Computed values

- trigonal vanadium tin oxide V$_2$SnO$_6$ (space group P$\bar{3}$1m, no. 162), (11$\bar{2}$0) surface, d$_{slab}$ = 4.9 Å: r2SCAN meta-GGA ⟨d$_{NN}$⟩ 1.770 Å, z$_{max}$ − z$_{min}$ of the slab's atomic positions 4.464 Å, smallest interatomic separation 1.660 Å
- monoclinic Mn$_2$La$_2$CGe$_2$ (space group C2/m, no. 12): r2SCAN meta-GGA near-Fermi-level density of states (DOS, window half-width ≈ 0.2 eV) 0.818 states/eV per atom, Hill shear modulus 48.87 GPa, modulus of elasticity (Hill average) 124.2 GPa, ν$_{VRH}$ 0.270, longitudinal wave velocity of the polycrystalline aggregate 4.748 km/s, transverse acoustic velocity v$_T$ in polycrystalline form 2.664 km/s
- monoclinic copper hafnium selenide Cu$_2$HfSe$_3$ (space group C2/m, no. 12): r2SCAN meta-GGA theoretical E$_g$ (direct) 0.808 eV
- orthorhombic aluminum vanadium oxide Al$_2$VO$_5$ (space group Cmcm, no. 63), (010) surface, d$_{slab}$ = 9.3 Å: DFT (PBEsol) net magnetization 0.1 Bohr magnetons per atom
- orthorhombic Ge$_3$Si (space group Pmc2$_1$, no. 26), arsenic dopant on a germanium site (site 3 of 3), on 1 of 24 sublattice sites: HSE06 hybrid DFT (remark: doubtful: it includes the strain energy of another functional's geometry) energy of substitution 0.7 eV
- tetragonal barium iron tin oxide Ba$_3$Fe$_2$SnO$_9$ (space group P4/mmm, no. 123), zinc dopant on an iron site, on 1 of 4 sublattice sites: DFT-LDA (remark: doubtful) spin polarization around the Fermi energy 6.82 %
- tetragonal ScFeAl$_5$ intermetallic (space group P4/mmm, no. 123), neutral aluminum vacancy (11-fold site), 28-atom supercell, elemental reference states: rSCAN (remark: doubtful: it includes the strain energy of another functional's geometry) defect formation energy 2.6 eV
- orthorhombic hafnium tungsten arsenide HfWAs$_2$ (space group Pmc2$_1$, no. 26): PET-OMAD-S (machine-learned potential) atomic volume 18 Å^3/atom
- orthorhombic U$_2$Ce$_2$B$_3$C$_5$ (space group Pmm2, no. 25): HSE06 hybrid DFT near-Fermi-level density of states (DOS, window half-width ≈ 0.4 eV) 0.384 states/eV per atom
- tetragonal copper aluminum oxide CuAl$_2$O$_4$ (space group I4$_1$/amd, no. 141), cadmium dopant on a copper site, on 1 of 4 sublattice sites: r2SCAN meta-GGA spin polarization around the Fermi energy -90.32 %, net spin magnetic moment per cell 3 μ_B, largest atomic spin magnetic moment 0.720 μ_B
- Gd3Cu3Sb4 (space group I-43d), neutral Sb-on-Cu antisite, 40-atom cell: HSE06 hybrid DFT (remark: doubtful: the k-mesh, or the interpolation on it, may be too coarse) net spin magnetic moment per cell 84 μ_B
- monoclinic AgH$_3$NBr (space group P2$_1$/m, no. 11), (010) surface, d$_{slab}$ = 8.9 Å: r2SCAN+D3(BJ)-ATM theoretical E$_g$ (direct) 2.870 eV
- rhombohedral CuBa$_2$O$_2$F (space group R$\bar{3}$m, no. 166), neutral barium vacancy, calculated in a cell of 42 atoms: sX-LDA net spin magnetic moment per cell 2 μ_B, largest atomic spin magnetic moment 0.493 μ_B
- L10 NiCo, (110) surface, d$_{slab}$ = 5.1 Å: SevenNet-l3i5 (machine-learned potential) specific surface energy 2.5 J/m2
- monoclinic rubidium iron selenide RbFeSe$_2$ (space group C2/c, no. 15), arsenic dopant on a selenium site, on 1 of 16 sublattice sites: DFT (PBEsol) (remark: doubtful: the moment doesn't fit the electron count, so bands are partly filled on this k-mesh) net spin magnetic moment per cell 0.651 μ_B, largest atomic spin magnetic moment 2.727 μ_B
- rhombohedral Mo$_3$S$_3$Br (space group R$\bar{3}$, no. 148), neutral bromine vacancy, 28-atom supercell, elemental reference states: MS0 (remark: doubtful: it includes the strain energy of another functional's geometry) defect formation energy 2.9 eV
- trigonal Cs$_3$H$_2$F (space group P$\bar{3}$m1, no. 164), neutral cesium self-interstitial, calculated in a cell of 24 atoms: DFT (PBEsol) net spin magnetic moment per cell 1 μ_B, largest atomic spin magnetic moment 0.033 μ_B
- orthorhombic AlGaAsSb (space group Pmc2$_1$, no. 26), (010) surface, d$_{slab}$ = 7.2 Å: WC valence band maximum below the vacuum level 4.5 eV
- Ba3ZrTa2O9 (space group P4/mmm), neutral O vacancy (site 3 of 4), 30-atom cell: DFT (PBEsol) near-Fermi-level density of states (DOS, window half-width ≈ 0.4 eV) 0.281 states/eV per atom
- tetragonal Y$_3$ScAl$_4$ intermetallic (space group P4/mmm, no. 123), (110) surface, d$_{slab}$ = 4.9 Å: r2SCAN meta-GGA ⟨d$_{NN}$⟩ 3.046 Å, z$_{max}$ − z$_{min}$ of the slab's atomic positions 3.378 Å, smallest interatomic separation 2.957 Å
- tetragonal CaPt$_2$Ga$_2$ intermetallic (space group P4/nmm, no. 129), (100) surface, d$_{slab}$ = 8.2 Å: r2SCAN+rVV10 E$_{vac}$ − E$_F$ 3.9 eV
- tetragonal CdCu$_2$SiS$_4$ (space group I$\bar{4}$2m, no. 121): DFT-LDA theoretical largest energy gap near the Fermi level 0.885 eV, theoretical E$_{LUMO}$ − E$_{HOMO}$ 0.885 eV [measured: CdCu2SiS4 (orthorhombic, Pmn21): band gap = 2.45 eV]
- rhombohedral Ti$_3$Fe$_8$Al intermetallic (space group R3m, no. 160), neutral iron vacancy (site 2 of 4), calculated in a cell of 36 atoms: MS0 (remark: doubtful) spin polarization around the Fermi energy -1.50 %, net spin magnetic moment per cell 31.02 μ_B, largest atomic spin magnetic moment 1.912 μ_B
- monoclinic hafnium titanium selenide HfTiSe$_4$ (space group Pc, no. 7): DFT (PBEsol) formation energy from the elements -1.1 eV atom⁻¹
- BeGeAs2 (space group I-42d): HSE06 hybrid DFT unit-cell edge length a 5.395 Å, cell length c 10.84 Å, ρ 4.874 g cm⁻³, ⟨d$_{NN}$⟩ 2.298 Å, smallest interatomic separation 2.253 Å
- tetragonal V$_2$Cr$_3$ intermetallic (space group I4/mmm, no. 139): r2SCAN meta-GGA unit-cell edge length a 2.878 Å, cell length c 14.45 Å
- orthorhombic W$_2$Ru$_5$Co intermetallic (space group Amm2, no. 38), neutral oxygen interstitial, 32-atom supercell, elemental reference states: r2SCAN meta-GGA defect formation energy 0.0 eV
- monoclinic hafnium sulfide HfS$_3$ (space group P2$_1$/m, no. 11), gold dopant on a sulfur site (site 1 of 3), on 1 of 24 sublattice sites: HSE06+D3(BJ) (remark: doubtful) theoretical largest energy gap near the Fermi level 0.687 eV, net spin magnetic moment per cell 0.000 μ_B, largest atomic spin magnetic moment 0.000 μ_B [measured: undoped HfS3 (ZrSe3 type, P21/m): optical gap = 1.95 eV (diffuse reflectance spectroscopy)]
- tetragonal RuPt intermetallic (space group P4/nmm, no. 129): HSE06 hybrid DFT near-Fermi-level density of states (DOS, window half-width ≈ 0.4 eV) 0.708 states/eV per atom
- monoclinic zirconium platinum selenide Zr$_2$Pt$_3$Se$_{10}$ (space group C2/m, no. 12): rVV10 formation energy from the elements -0.7 eV atom⁻¹
- CrPdAs (space group P-62m), (10-10) surface, 11.2 Å film: DFT (PBEsol) ⟨d$_{NN}$⟩ 2.455 Å, z$_{max}$ − z$_{min}$ of the slab's atomic positions 9.418 Å, smallest interatomic separation 2.377 Å
- stannite SnHgCu$_2$Se$_4$, silicon dopant on a copper site, on 1 of 8 sublattice sites: MACE-MPA-0+D3(BJ) (machine-learned potential) energy of substitution 1.3 eV